{"compound": "Nb(CH3)3Cl2* → Nb(CH3)3Cl* + Cl* step on NbSi2(10-12) with Si termination and 7.8 Cl per nm² preadsorbed", "system": "in-plane cell area 1.53 nm²", "method": "harmonic transition-state theory on rev-vdW-DF2", "remark": "this method missed its lab check on clean surfaces' barriers; the layer has a lower arrangement that the search missed; the surface itself rearranges; the layer rearranges into a higher form than its reference, and a lower one may exist; may be too fast, as any rise to the separated fragments isn't counted", "log10 of the reactive sticking coefficient at 300 °C, neglecting site blocking by the layer": -33.8}
{"compound": "the reaction Ru(chd)(CO)3* → Ru(cyclo[CH2CHCHCHCHCH])(CO)3* + H* on Al-terminated RuAl(100) precovered with 1.2 chd per nm²", "system": "1.61 nm² cell, chd: 1,3-cyclohexadiene", "method": "harmonic transition-state theory on r2SCAN+rVV10//rev-vdW-DF2", "remark": "the same calculation in rev-vdW-DF2 missed its lab check on clean surfaces' barriers; any barrier to entering the layer is left out; may be too fast, as any rise to the separated fragments isn't counted", "log10 of the reactive sticking coefficient at 300 °C, neglecting site blocking by the layer": -5.6}
{"compound": "the reaction Ru(PhEt)(chd)* → Ru(PhEt)* + chd* on Ru(0001) precovered with 7.5 O per nm²", "system": "1.59 nm² cell, PhEt: ethylbenzene, chd: 1,3-cyclohexadiene", "method": "harmonic transition-state theory on RPBE//rev-vdW-DF2", "remark": "the path may rise further; any barrier to entering the layer is left out; only an estimate, as no saddle converged; may be too fast, as any rise to the separated fragments isn't counted", "log10 of the reactive sticking coefficient at 300 °C, neglecting site blocking by the layer": -24.7}
{"compound": "surface reaction CH3CH2I* → CH3CHI* + H* over Rh(111) in the presence of 1.9 adsorbed acac groups per nm²", "system": "1.57 nm² cell, acac: acetylacetonate", "method": "harmonic transition-state theory on r2SCAN+rVV10//rev-vdW-DF2", "remark": "the same calculation in rev-vdW-DF2 missed its lab check on clean surfaces' barriers; any barrier to entering the layer is left out; the slab's lower magnetic state isn't used", "log10 of the reactive sticking coefficient at 300 °C, neglecting site blocking by the layer": 0.0}
{"compound": "the reaction HCOOH* → COOH* + H* on Ir(111) precovered with 1.9 hfac per nm²", "system": "1.61 nm² cell, hfac: hexafluoroacetylacetonate", "method": "harmonic transition-state theory on RPBE//rev-vdW-DF2", "remark": "any barrier to entering the layer is left out", "log10 of the reactive sticking coefficient at 300 °C, neglecting site blocking by the layer": -13.4}
{"compound": "reaction MoH2(EtCp)2* → MoH2(cyclo[C(CH2CH2)CHCHCHCH])(EtCp)* + H* on Mo(110) precovered with 1.7 (EtCp) per nm²", "system": "in-plane cell area 1.75 nm²", "method": "harmonic transition-state theory on rev-vdW-DF2", "remark": "this method missed its lab check on clean surfaces' barriers; may be too fast, as any rise to the separated fragments isn't counted", "log10 of the reactive sticking coefficient at 300 °C, neglecting site blocking by the layer": 0.0}
{"compound": "Cl elimination from adsorbed PtCl2(CO)2 to adsorbed PtCl(CO)2 on Si-terminated PtSi(011) (lattice axes b < a < c) carrying 5.7 I/nm²", "system": "in-plane cell area 1.58 nm²", "method": "harmonic transition-state theory on r2SCAN+rVV10//rev-vdW-DF2", "remark": "the same calculation in rev-vdW-DF2 missed its lab check on clean surfaces' barriers; the barrier may be far too high, as the top wasn't joined to the reactant; any barrier to entering the layer is left out; no saddle, as the path falls straight to the products; may be too fast, as any rise to the separated fragments isn't counted", "log10 of the reactive sticking coefficient at 300 °C, neglecting site blocking by the layer": -5.7}
{"compound": "the reaction Ni(CH2CHCH2)(Cp)* → Ni(CH2CHCH2)* + (Cp)* on Ni/Si-terminated NiSi(111) precovered with 7.8 Ni per nm²", "system": "1.16 nm² cell", "method": "harmonic transition-state theory on rev-vdW-DF2", "remark": "this method missed its lab check on clean surfaces' barriers; only an estimate, as no saddle converged; may be too fast, as any rise to the separated fragments isn't counted", "log₁₀ of the surface reaction probability per collision from the gas phase at 300 °C": 0.0}
{"compound": "reaction Al(CH3)2Cl* → Al(CH3)Cl* + CH3* on Al/Ni-terminated NiAl(110) precovered with 2.4 dmap per nm²", "system": "1.64 nm² cell, dmap: 1-dimethylamino-2-propoxide", "method": "harmonic transition-state theory on RPBE//rev-vdW-DF2", "remark": "the layer has a lower arrangement that the search missed; the barrier may be too high, as the path starts above the reactants' lowest state; the layer rearranges into a higher form than its reference, and a lower one may exist; any barrier to entering the layer is left out; may be too fast, as any rise to the separated fragments isn't counted", "log10 of the reactive sticking coefficient at 300 °C, neglecting site blocking by the layer": -12.2}
{"compound": "Si2H6(ad) → SiH3SiH2(ad) + H(ad) on Co/Si-terminated CoSi(100) precovered with 8.5 × 10¹⁴ Cl atoms/cm²", "system": "in-plane cell area 1.17 nm²", "method": "harmonic transition-state theory on r2SCAN+rVV10//rev-vdW-DF2", "remark": "the same calculation in rev-vdW-DF2 missed its lab check on clean surfaces' barriers; the layer rearranges into a higher form than its reference, and a lower one may exist; the slab's lower magnetic state isn't used", "log10 of the reactive sticking coefficient at 300 °C, neglecting site blocking by the layer": -9.7}
{"compound": "reaction Co(iPr-amd)2* → Co(iPr-amd)* + iPr-amd* on Si-terminated CoSi2(111) precovered with 6.1 Co per nm²", "system": "1.49 nm² cell, iPr-amd: N,N'-diisopropylacetamidinate", "method": "harmonic transition-state theory on optB88-vdW//rev-vdW-DF2", "remark": "the same calculation in rev-vdW-DF2 missed its lab check on clean surfaces' barriers; DFT didn't follow the whole path; may be too fast, as any rise to the separated fragments isn't counted", "log₁₀ of the surface reaction probability per collision from the gas phase at 300 °C": 0.0}
{"compound": "reaction Cu(P(CH3)3)(acac)* → Cu(P(CH3)3)* + acac* on Al-terminated θ-CuAl2(001) precovered with 15.9 Al per nm²", "system": "1.83 nm² cell, acac: acetylacetonate", "method": "harmonic transition-state theory on RPBE//rev-vdW-DF2", "remark": "the saddle has no imaginary mode on a rigid slab; may be too fast, as any rise to the separated fragments isn't counted", "log₁₀ of the surface reaction probability per collision from the gas phase at 300 °C": -0.8}
{"compound": "the reaction SiH3N(CH3)2* → N(CH3)2* + SiH3* on Si-terminated Mo3Si(110) precovered with 3.7 N(CH3)2 per nm²", "system": "1.35 nm² cell", "method": "harmonic transition-state theory on optB88-vdW//rev-vdW-DF2", "remark": "the same calculation in rev-vdW-DF2 missed its lab check on clean surfaces' barriers; the layer rearranges into a higher form than its reference, and a lower one may exist; the search may have missed a lower arrangement of the layer; any barrier to entering the layer is left out; may be too fast, as any rise to the separated fragments isn't counted", "log10 of the reactive sticking coefficient at 300 °C, neglecting site blocking by the layer": -7.9}
{"compound": "the reaction Ti(N(CH3)2)2Cl2* → Ti(N(CH3)2)Cl2* + N(CH3)2* on Si-terminated C54-TiSi2(111) precovered with 7.3 CH3 per nm²", "system": "1.36 nm² cell", "method": "harmonic transition-state theory on r2SCAN+rVV10//rev-vdW-DF2", "remark": "the same calculation in rev-vdW-DF2 missed its lab check on clean surfaces' barriers; the layer has a lower arrangement that the search missed; the surface itself rearranges; counts from the reactant's rearranged layer; the top may be too high, as its layer is in a higher form than the reactant's; may include a further rebuilding of the surface; a lower path, on which other bonds change too, may exist; may be too fast, as any rise to the separated fragments isn't counted", "log10 of the reactive sticking coefficient at 300 °C, neglecting site blocking by the layer": -34.5}
{"compound": "H elimination from adsorbed SiH3N(CH3)2 to adsorbed SiH2N(CH3)2 on Si-terminated IrSi(011) (lattice axes b < a < c) carrying 5.1 F/nm²", "system": "in-plane cell area 1.57 nm²", "method": "harmonic transition-state theory on r2SCAN+rVV10//rev-vdW-DF2", "remark": "the same calculation in rev-vdW-DF2 missed its lab check on clean surfaces' barriers; any barrier to entering the layer is left out; only an estimate, as no saddle converged; may be too fast, as any rise to the separated fragments isn't counted", "log10 of the reactive sticking coefficient at 300 °C, neglecting site blocking by the layer": 0.0}
{"compound": "the reaction SiH3N(CH3)2* → N(CH3)2* + SiH3* on Ni-terminated δ-Ni2Si(100) (axes b < a < c) precovered with 3.8 N(CH3)2 per nm²", "system": "1.05 nm² cell", "method": "harmonic transition-state theory on r2SCAN+rVV10//rev-vdW-DF2", "remark": "the same calculation in rev-vdW-DF2 missed its lab check on clean surfaces' barriers; the barrier may be too high, as the path starts above the reactants' lowest state; may include the slab's own magnetism; the layer rearranges into a higher form than its reference, and a lower one may exist; may be too fast, as any rise to the separated fragments isn't counted", "log10 of the reactive sticking coefficient at 300 °C, neglecting site blocking by the layer": -7.6}
{"compound": "Si3H8* → SiH3SiH2* + SiH3* step on Si-terminated tetragonal-phase MoSi2(112) at an I pre-coverage of 5.6 nm⁻²", "system": "in-plane cell area 1.24 nm²", "method": "harmonic transition-state theory on RPBE//rev-vdW-DF2", "remark": "the barrier may be far too high, as the path may not begin at the reactant's lowest pose; the surface itself rearranges; the layer rearranges into a higher form than its reference, and a lower one may exist; the search may have missed a lower arrangement of the layer; only an estimate, as no saddle converged", "log10 of the reactive sticking coefficient at 300 °C, neglecting site blocking by the layer": -44.3}
{"compound": "WOCl4* dissociation to WCl4* + O* over Si-precovered, Si-terminated tetragonal WSi2(112) (14.5 adatoms/nm²)", "system": "in-plane cell area 1.24 nm²", "method": "harmonic transition-state theory on RPBE//rev-vdW-DF2", "remark": "the barrier may be too high, as the path starts above the reactants' lowest state; the saddle has no imaginary mode on a rigid slab; the search may have missed a lower arrangement of the layer; further bonds break past the saddle", "log₁₀ of the surface reaction probability per collision from the gas phase at 300 °C": -8.4}
{"compound": "reaction Rh(CH2CHCH2)(CO)2* → Rh(CO)2* + CH2CHCH2* on Al/Rh-terminated RhAl(110) precovered with 4.0 C2H5 per nm²", "system": "in-plane cell area 1.01 nm²", "method": "harmonic transition-state theory on r2SCAN+rVV10//rev-vdW-DF2", "remark": "the same calculation in rev-vdW-DF2 missed its lab check on clean surfaces' barriers; DFT didn't follow the whole path; may be too fast, as any rise to the separated fragments isn't counted", "log10 of the reactive sticking coefficient at 300 °C, neglecting site blocking by the layer": 0.0}
{"compound": "reaction Si3H8* → SiH3SiH2* + SiH3* on Si-terminated NiSi2(111) whose surface already holds 1.7 PF3 per nm²", "system": "in-plane cell area 1.15 nm²", "method": "harmonic transition-state theory on optB88-vdW//rev-vdW-DF2", "remark": "the same calculation in rev-vdW-DF2 missed its lab check on clean surfaces' barriers; any barrier to entering the layer is left out; only an estimate, as no saddle converged", "log10 of the reactive sticking coefficient at 300 °C, neglecting site blocking by the layer": -6.3}
{"compound": "AlCl3* → AlCl2* + Cl* on Al/Ir-terminated IrAl(110) with 7.8 Cl/nm² preadsorbed", "system": "in-plane cell area 1.02 nm²", "method": "harmonic transition-state theory on optB88-vdW//rev-vdW-DF2", "remark": "the same calculation in rev-vdW-DF2 missed its lab check on clean surfaces' barriers; the layer rearranges into a higher form than its reference, and a lower one may exist; only an estimate, as no saddle converged; may be too fast, as any rise to the separated fragments isn't counted", "log10 of the reactive sticking coefficient at 300 °C, neglecting site blocking by the layer": -17.4}
{"compound": "H2* → 2 H* on Al-terminated Al3Ta(110) with 8.6 Cl atoms per nm² preadsorbed", "system": "in-plane cell area 1.4 nm²", "method": "harmonic transition-state theory on rev-vdW-DF2", "remark": "this method missed its lab check on clean surfaces' barriers; the layer has a lower arrangement that the search missed; the surface itself rearranges; may include a further rebuilding of the surface; the saddle is mainly another motion than the bond's breaking", "log10 of the reactive sticking coefficient at 300 °C, neglecting site blocking by the layer": -7.7}
{"compound": "H loss from Si3H8* to give SiH3SiHSiH3* and H* on the Si-terminated (10-12) facet of TaSi2 already carrying 7.9 Br adatoms per nm²", "system": "in-plane cell area 1.53 nm²", "method": "harmonic transition-state theory on r2SCAN+rVV10//rev-vdW-DF2", "remark": "the same calculation in rev-vdW-DF2 missed its lab check on clean surfaces' barriers; the layer has a lower arrangement that the search missed; the surface itself rearranges; the layer rearranges into a higher form than its reference, and a lower one may exist; may include a further rebuilding of the surface; only an estimate, as no saddle converged", "log10 of the reactive sticking coefficient at 300 °C, neglecting site blocking by the layer": -17.1}
{"compound": "reaction SiH3N(CH3)2* → SiH2N(CH3)2* + H* on Si-terminated MnP-type RhSi(011) (axes b < a < c) precovered with 3.8 CH2CHCH2 per nm²", "system": "in-plane cell area 1.58 nm²", "method": "harmonic transition-state theory on RPBE//rev-vdW-DF2", "remark": "the layer has a lower arrangement that the search missed; the layer rearranges into a higher form than its reference, and a lower one may exist; any barrier to entering the layer is left out; may be too fast, as any rise to the separated fragments isn't counted", "log10 of the reactive sticking coefficient at 300 °C, neglecting site blocking by the layer": -9.4}